Calculations on a two-dimensional (2D) nanosheet of GeBi<sub>2</sub>Se<sub>2</sub>Te<sub>2</sub> with HSE06@PBE (remark: doubtful) yield an ionization potential of 5.41 eV.
Calculations on rhombohedral B<sub>5</sub>NP<sub>2</sub>As<sub>2</sub> (space group R3m) with DFT (r2SCAN) yield a ρ<sub>calc</sub> of 4.085 g/cm^3, a mean nearest-neighbour distance of 1.876 Å, a lattice parameter a of 3.189 Å, a cell parameter along the c axis of 38.75 Å and an average first-shell bond length around the B site of 1.940 Å.
Calculations on Li2MnFeF7 (space group Imm2) with PBE+U yield a largest atomic spin magnetic moment of 4.640 μ_B.
With DFT (LDA), we obtain for hexagonal WPb<sub>2</sub> (space group P6<sub>2</sub>22) (biaxially strained by +2% in the (0001) plane) a N(E) within ~0.2 eV of E<sub>F</sub> of 0.691 states/eV per atom.
Calculations on cubic antiperovskite Ba<sub>3</sub>NAs (uniaxially strained by -0.5% along [111]) with DFT (r2SCAN) yield an E(ε) − E(0) of 0.200 meV per atom and a uniaxial stress (tension positive) of -0.306 GPa.
Calculations on MgCdHg4O6 (space group P3m1) with DFT-PBEsol yield an average volume per atom of 16.3 Å³ per atom.
Calculations on cubic GaSb with PBE0 yield a theoretical E<sub>g</sub> of 1.44 eV. Experiment gives GaSb (F-43m) a band gap of 0.68 eV (sphalerite, 298 K).
With SevenNet-l3i5 (machine-learned potential), we obtain for rhombohedral AlNb<sub>2</sub>Mo<sub>3</sub>Co<sub>7</sub> (space group R3m) a compression modulus of 248 GPa.
With DFT-PBEsol, we obtain for orthorhombic GeZr<sub>2</sub>O<sub>6</sub> (space group Immm) (at 4 GPa) a lattice parameter a of 3.502 Å, a lattice parameter b of 4.965 Å, a cell parameter along the c axis of 10.50 Å, a ρ<sub>calc</sub> of 6.386 g/cm^3, a mean nearest-neighbour distance of 2.102 Å and an average Ge-site bond length (8 nearest neighbors) of 2.090 Å.
With r2SCAN+D3(BJ), we obtain for rhombohedral Bi<sub>2</sub>Sb<sub>2</sub>S<sub>3</sub>Se<sub>3</sub> (space group R3m) (uniaxially strained by +1% along [1-100]) a m<sub>h</sub>* (harmonic average over directions) of 0.343 mₑ.
With DFT-PBE, we obtain for hexagonal Ti (space group P6/mmm) (at 6 GPa) a lattice parameter a of 4.495 Å, a cell parameter along the c axis of 2.785 Å, a ρ<sub>calc</sub> of 4.894 g/cm^3, a mean nearest-neighbour distance of 2.658 Å, a shortest Ti–X distance (X in the first shell) of 2.595 Å and a longest Ti–neighbour distance in the first coordination sphere of 2.945 Å. Measurements on Ti (α, hcp, P63/mmc) at ambient pressure find a density of 4.506 g/cm³ (293 K). Measurements on Ti (ω, hP2, P6/mmm) at ambient pressure find a = 4.625, c = 2.813 Å (metastable, decompressed).
With DFT (r2SCAN), we obtain for hexagonal La<sub>3</sub>AgGeS<sub>7</sub> (space group P6<sub>3</sub>) (biaxially strained by -1% in the (0001) plane) an out-of-plane strain normal to (0001) of 0.928 %.
Calculations on Ni2CuSn (space group P4/mmm) (P4/mmm order with 33% unlike pairs) with DFT-PBEsol yield a N(E) within ~0.4 eV of E<sub>F</sub> of 0.573 states/eV per atom.
With MACE-MPA-0 (machine-learned potential), we obtain for tetragonal Sr<sub>3</sub>Ti<sub>2</sub>SnO<sub>9</sub> (space group P4/mmm) a formation enthalpy of -2.97 eV/atom.
With MACE-MPA-0 (machine-learned potential), we obtain for tetragonal TiO<sub>2</sub> (space group P4<sub>2</sub>/nmc) (remark: doubtful: the cell is unstable against strain in DFT) a stiffness matrix element C11 of 51.49 GPa, a stiffness matrix element C12 of 420.4 GPa, a stiffness matrix element C13 of 36.61 GPa, a stiffness matrix element C33 of 83.24 GPa and a stiffness matrix element C44 of -153.2 GPa.
Calculations on Hg2HfSe4 (space group I-4) with DFT-PBEsol yield a m<sub>h</sub>* (harmonic average over directions) of 0.911 mₑ.
Calculations on TaNbP2 (space group Imm2) (+4.5% uniaxial strain along [010]) with WC yield an average volume per atom of 15.9 Å³ per atom.
With PBE+U, we obtain for tetragonal GdCo<sub>4</sub>As<sub>2</sub> (space group P4<sub>2</sub>/mnm) an average volume per atom of 14.1 Å³ per atom.
Calculations on tetragonal W<sub>2</sub>MoGe<sub>3</sub>Si<sub>3</sub> (space group I4mm) with revTPSS yield an average volume per atom of 14.1 Å³ per atom.
Calculations on Zr3GeO8 (space group Immm) (-1% uniaxial strain along [010]) with WC yield a theoretical direct gap E<sub>g</sub>,dir of 1.985 eV.
Calculations on tetragonal SnSi<sub>11</sub> (space group P-4m2) with PET-OMat-S (machine-learned potential) yield a min. optical phonon freq. at Γ (imag. as negative) of 67.42 1/cm.
With PET-OMat-S (machine-learned potential), we obtain for tetragonal Sr<sub>2</sub>AlVO<sub>6</sub> (space group P4/mmm) a min. optical phonon freq. at Γ (imag. as negative) of -264.0 1/cm.
Calculations on orthorhombic CaFe<sub>2</sub>Ta<sub>2</sub>O<sub>9</sub> (space group Cmc2<sub>1</sub>) with PBE+U yield an average volume per atom of 13.1 Å³ per atom.
With DFT-PBE, we obtain for α-Ti<sub>3</sub>AlC<sub>2</sub> (uniaxially strained by +1.5% along [0001]) a N(E) within ~0.4 eV of E<sub>F</sub> of 0.340 states/eV per atom, an E(ε) − E(0) of 2.074 meV per atom and a uniaxial stress (tension positive) of 3.985 GPa.
Calculations on orthorhombic C (space group Fmmm) (uniaxially strained by +1% along [100]) with optB88-vdW yield a min. optical phonon freq. at Γ (imag. as negative) of 845.5 1/cm.
With PET-OMAD-S+D3(BJ) (machine-learned potential), we obtain for monoclinic B<sub>6</sub>AlSb<sub>7</sub> (space group Cm) (uniaxial strain ∥ [100]: +2.4%, transverse dimensions constant) an E(ε) − E(0) of 5.446 meV per atom and a uniaxial stress (tension positive) of 3.842 GPa.
With LAK, we obtain for wurtzite GaBi (at 2 GPa) an average volume per atom of 33.0 Å³ per atom.
With HSE06@PBE, we obtain for monoclinic Ga<sub>5</sub>Al<sub>3</sub>N<sub>8</sub> (space group Cm) (Cm atomic arrangement with 58% mixed pairs) a theoretical direct gap E<sub>g</sub>,dir of 4.059 eV.
With rSCAN, we obtain for rhombohedral CoSnS<sub>3</sub> (space group R3c) (FM ordering) a largest atomic spin magnetic moment of 1.117 μ_B.
With SevenNet-0 (machine-learned potential), we obtain for a sheet of GeS (remark: without LO-TO splitting) a highest phonon wavenumber at q = 0 (without LO–TO splitting) of 228 1/cm.
With DFT (r2SCAN), we obtain for rhombohedral Ga<sub>4</sub>Br<sub>7</sub> (space group R-3m) (biaxially strained by +1.5% in the (0001) plane) an out-of-plane strain normal to (0001) of -0.345 %.
Calculations on tetragonal Cu<sub>2</sub>InAlTe<sub>4</sub> (space group I-4) (uniaxially strained by +2.4% along [110]) with DFT-PBEsol yield a cell parameter along the c axis of 11.97 Å, a ρ<sub>calc</sub> of 5.702 g/cm^3, a mean nearest-neighbour distance of 2.597 Å, a shortest Te–X distance (X in the first shell) of 2.552 Å, a longest Te–neighbour distance in the first coordination sphere of 2.811 Å and an average strain perpendicular to the loading direction of -0.746 %.